Computed values

vdW-DF-C09 gives Pt substituting for Ni (site 2 of 5) in Co2PdNi5 (space group R3m) (20% Pt) a density of states within about 0.4 eV of the Fermi level of 1.356 states/eV per atom, a spin polarisation near the Fermi level of -61.79 %, a net spin moment of the cell of 6.462 μB and a largest spin moment on one atom of 1.729 μB. PBEsol+SOC gives a Bi_Sb center in triclinic Sb2VO5 (space group No. 2) (1 in every 8 substituted) a net spin moment of the cell of 0.007 μB, a largest spin moment on one atom of 0.879 μB and a largest orbital moment on one atom, in size of 0.011 μB. BEEF-vdW gives an In_Sn[0] center in tetragonal Sr2PdIn2Sn4 (space group No. 139) (36-atom supercell, elemental reference states) (remark: doubtful: it includes the strain energy of another functional's geometry) a defect formation energy of -0.07 eV. PBEsol+DMFT predicts that a Si_Tl center (site 2 of 2) in rhombohedral CoTl2GeO6 (space group No. 146) (1 in every 8 substituted) has a largest lasting moment of a d shell in the paramagnet of 2.872 μB and a largest instantaneous moment of a d shell of 2.899 μB.